Simulation summary

Compound; Symmetry; Theory; Remark; Result
La-Rh-Zn compound LaRhZn2; Cmcm, No. 63; r2SCAN meta-GGA; -; mean interband ε2 from 800 to 2500 nm 30
barium cobalt bromide (BaCoBr4); I41/amd, No. 141; r²SCAN+U+rVV10; -; formation energy -1.5 eV per atom
Zr-Pt-Cu compound Zr2PtCu; P21/m, No. 11; r2SCAN meta-GGA; metallic, and in good metals electrons carry most of the heat; "bulk over shear modulus 3.51; longitudinal sound speed 4.53 km/s; transverse sound speed 2.06 km/s; mean sound speed 2.32 km/s; Debye temperature 262 K; minimum lattice thermal conductivity 0.69 W/(m K)"
scandium zirconium sulfide (Sc3ZrS4); P2/c, No. 13; r2SCAN meta-GGA; -; "absorption of a small sphere in water (400 to 700 nm) 61 μm²/μm³; absorption of a small sphere in water (700 to 1350 nm) 3.1 μm²/μm³"
Sr-Rh-In-Sn compound Sr2Rh4InSn3; P-4m2, No. 115; r2SCAN meta-GGA; -; "unscreened plasma energy of free electrons 3.78 eV; least unscreened plasma energy over polarisations 3.13 eV; lowest plasmon 12.27 eV; plasmonic quality −ε1/ε2 at 633 nm 0.47; sunlight absorbed by an opaque piece 38 %; daylight through a 10 nm film 34 %"
Ca-Y-Au compound Ca5YAu6; Immm, No. 71; r2SCAN meta-GGA; -; "absorption of a small sphere in water (400 to 700 nm) 39 μm²/μm³; absorption of a small sphere in water (700 to 1350 nm) 4.4 μm²/μm³"
scandium gallium bismuth oxide (Sc4GaBiO); Cmcm, No. 63; r2SCAN meta-GGA; -; "resistivity times mean free path along worst axis 33.6 ×10⁻¹⁶ Ω m²; spin polarisation of current 26 %"
niobium chromium boride (Nb2Cr3B4); P21/c, No. 14; r2SCAN meta-GGA; -; "plasma frequency 3.18 eV; rms Fermi velocity 2.86 ×10⁵ m/s; resistivity times mean free path 14.8 ×10⁻¹⁶ Ω m²; lowest plasma frequency 2.97 eV; highest plasma frequency 3.43 eV; resistivity times mean free path along best axis 12.9 ×10⁻¹⁶ Ω m²"
HfTi3N4; Pm-3m; r2SCAN meta-GGA; -; calculated band gap with spin-orbit coupling 0.00 eV
barium manganese tin sulfide (BaMnSnS4); Fdd2, No. 43; r²SCAN+rVV10; -; "electrons per atom (filled shells, Sn 5p) 2.0; electrons per atom (filled shells, S 3p) 5.0; band centre from the valence band top (filled shells, S 3p) -2.24 eV"
C9H15NO; P21, No. 4; r²SCAN+rVV10; -; "energy above hull 75 meV/atom; cohesive energy 4.54 eV/atom; density 1.24 g/cm³"
Y-Rh-Au compound Y3RhAu; P-1, No. 2; r2SCAN meta-GGA; -; resistivity times mean free path along worst axis 30.2 ×10⁻¹⁶ Ω m²
Sc-Fe-Ga compound Sc4Fe2Ga5; P2/m, No. 10; r2SCAN meta-GGA; -; "plasma frequency 3.08 eV; rms Fermi velocity 3.18 ×10⁵ m/s; resistivity times mean free path 18.5 ×10⁻¹⁶ Ω m²; lowest plasma frequency 2.31 eV; highest plasma frequency 4.03 eV; resistivity times mean free path along best axis 12.1 ×10⁻¹⁶ Ω m²"
Sc-Mg-Rh-Al compound Sc2MgRh4Al; P4/mmm, No. 123; r2SCAN meta-GGA; -; "plasma frequency 4.60 eV; rms Fermi velocity 6.25 ×10⁵ m/s; resistivity times mean free path 15.3 ×10⁻¹⁶ Ω m²; lowest plasma frequency 4.58 eV; highest plasma frequency 4.63 eV; resistivity times mean free path along best axis 15.2 ×10⁻¹⁶ Ω m²"
strontium lanthanum silicide (SrLaSi3); Cmcm, No. 63; r2SCAN meta-GGA; -; "colour CIELAB (L*) 69; colour CIELAB (a*) 4; colour CIELAB (b*) 2; colour CIELAB (C*) 4"
potassium sodium iridium bromide (KNa2IrBr6); R3, No. 146; r²SCAN+rVV10; -; "hole mass (in the ab plane) 3.4 m_e; hole mass (along c) 2.9 m_e"
Ca3SiO4Cl2; P21/c, No. 14; r²SCAN with spin–orbit coupling; -; "valence spin splitting 0.00 meV; valence spin splitting coefficient α 0.00 eV Å; conduction spin splitting 0.00 meV; conduction spin splitting coefficient α 0.00 eV Å"
yttrium magnesium platinum oxide (Y2MgPtO6); P21/c, No. 14; r2SCAN meta-GGA; -; "bulk over shear modulus 2.27; longitudinal sound speed 6.33 km/s; transverse sound speed 3.33 km/s; mean sound speed 3.73 km/s; Debye temperature 492 K; minimum lattice thermal conductivity 1.4 W/(m K)"
francium cerium chloride (FrCeCl5); Immm, No. 71; r²SCAN+U; -; calculated band gap 1.8 eV
Y7Co6Sn23; P-3m1; r2SCAN meta-GGA; -; "mean Bader basin volume (Y) 16.3 Å³; mean Bader basin volume (Co) 15.9 Å³; mean Bader basin volume (Sn) 25.7 Å³"
BaAs2O6; P63/mcm, No. 193; r2SCAN meta-GGA; -; calculated least direct gap 4.57 eV
potassium radium iridium oxide (K2RaIrO4); I-4m2, No. 119; r2SCAN meta-GGA; -; "electrons per atom (filled shells, K 3p) 5.9; band centre from the valence band top (filled shells, K 3p) -13.51 eV; electrons per atom (filled shells, Ir 5d) 6.6; band centre from the valence band top (filled shells, Ir 5d) -3.86 eV; electrons per atom (filled shells, O 2p) 5.1; band centre from the valence band top (filled shells, O 2p) -3.04 eV"
Sr2CuAuAl4; Amm2; r2SCAN meta-GGA; -; "electrons per atom (filled shells, Cu 3d) 9.7; band centre from the Fermi level (filled shells, Cu 3d) -3.72 eV; electrons per atom (filled shells, Au 5d) 9.6; band centre from the Fermi level (filled shells, Au 5d) -5.88 eV; electrons per atom (filled shells, Al 3p) 2.6; band centre from the Fermi level (filled shells, Al 3p) -2.70 eV"
KLiTcBr6; P-31c; r²SCAN+rVV10; -; "field gradient Vzz (Br) 32.9 ×10²¹ V/m²; field gradient's asymmetry (Br) 0.13; quadrupole coupling size (Br) 246 MHz; highest NQR line (Br) 123 MHz"
CrNi4Ru; C2/m; r2SCAN meta-GGA; -; "states at the Fermi level per eV per atom of its element (Cr 3d) 1.11; states at the Fermi level per eV per atom of its element (Ni 3d) 0.96; states at the Fermi level per eV per atom of its element (Ru 4d) 1.43"
Mg-Rh-In compound MgRh5In4; P4/mmm, No. 123; r2SCAN meta-GGA; -; "permittivity at 633 nm (ε1) -1.2; permittivity at 633 nm (ε2) 18"
C5H6N6S4; P-1, No. 2; r2SCAN meta-GGA; -; r2SCAN gap without the coupling 2.63 eV
C10H18O2; C2, No. 5; r²SCAN+rVV10 shifted to the HSE06 gap; -; "onset of direct absorption at 1 per μm 6.02 eV; calculated onset above band gap 0.06 eV; onset of direct absorption at 10 per μm 6.02 eV; direct absorption at 589 nm 0.00 per μm; efficiency of an ideal solar cell 0.5 μm thick by direct absorption 0.0 %"
potassium mercury gold chloride (K2HgAuCl6); C2/m, No. 12; HSE06 hybrid DFT; -; sizes of the largest moments within atomic spheres (Au) 0.44 μB
MnNbSe4; P2/m; r²SCAN+rVV10; -; "mean Bader basin volume (Mn) 10.6 Å³; mean Bader basin volume (Nb) 13.2 Å³; mean Bader basin volume (Se) 27.6 Å³"
V-Mn-Ga compound VMn4Ga; C2/m, No. 12; r2SCAN meta-GGA; -; elastic constant (C46) -0.7 GPa
Y-Sc-Ru-Rh compound YScRuRh; P4mm, No. 99; r2SCAN meta-GGA; -; resistivity times mean free path along worst axis 11.8 ×10⁻¹⁶ Ω m²